Calculated properties

monoclinic zirconium dioxide [P2_1/c], Cl incorporated on the O sublattice, net charge 0, oxygen site of coordination number 3, defect symmetry C1 / RPBE at r²SCAN's lattice / mean Cl–Zr distance (defect Cl to 2 Zr neighbours): 2.439 Å